Within rMS-RPBEl, K substituting for Hg (site 2 of 2) in Hg2Mo2O7 (P-1) (1 in 8) is found to have a total spin moment ms of the cell of 1 μB and a highest spin magnetic moment among all atomic sites of 0.363 μB.

NiRu3Mo2(11-20) (P3m1, trigonal) (4.1 Å film) was studied in HSE06, where its electron work function equals 4.10 eV.

A Cu dopant on a Zn site in AlZn3Mg2 (R-3m, rhombohedral) (1 in 12) was studied in PBEsol, where its density of electronic states g(E) within roughly 0.4 eV on either side of the Fermi level equals 0.323 states/eV per atom.

Within PBEsol, half-Heusler RhHfAs(110) (8.5 Å film) is found to have an electron work function of 4.03 eV.

A Ru dopant on a Ga site (site 2 of 3) in Ga3In5P5Sb3 (P1, triclinic) (1 in 6) was studied in PBEsol, where its substitution energy E_sub equals 1.78 eV.

ZnCo4(100) (I4/m, tetragonal) (8.3 Å film) was studied in r²SCAN, where its net magnetization equals 1.45 μ_B/atom.

Zn2CoHf6 (P-62m, hexagonal) was studied in PBEsol+DMFT, where its maximum long-time d-shell magnetic moment in the paramagnetic phase equals 0.082 μB and its largest instantaneous d-shell magnetic moment equals 1.416 μB.

Cu3Au2 (R-3m, rhombohedral) was studied in PET-MAD-S 1.6 (machine-learned potential), where its lowest ω_opt(Γ) (< 0 if imaginary) equals 61.79 1/cm.

Within HSE06, Na6H2ClF3 (Cm, monoclinic) is found to have a mass per unit volume of 2.189 g/cm³, a nearest-neighbor distance averaged over all atoms of 2.365 Å, a unit cell dimension a of 17.90 Å, a lattice parameter b of 3.461 Å, a c-axis lattice parameter of 6.035 Å and a cell angle beta (conventional cell) of 109.4 degrees.

Within HISS, AlGa3In4Se8 (P-42m, tetragonal) is found to have a density of electronic states g(E) within roughly 0.4 eV on either side of the Fermi level of 0.086 states/eV per atom.

Within r2SCAN+rVV10, Al2InIr3(110) (P4/mmm, tetragonal) (10.5 Å film) (remark: doubtful: it includes the strain energy of another functional's geometry) is found to have a surface energy of 2.28 J/m^2.

Within PBEsol, CuAg4La5(101) (P4/mmm, tetragonal) (3.6 Å film) is found to have a density of electronic states g(E) within roughly 0.2 eV on either side of the Fermi level of 1.688 states/eV per atom.